Simulation summary

With r2SCAN+D3(BJ), we obtain for Ga2TeSe [P-3m1] (P-3m1 order with 0% unlike pairs) an E − E(P63mc ordering) of 0.271 meV/atom.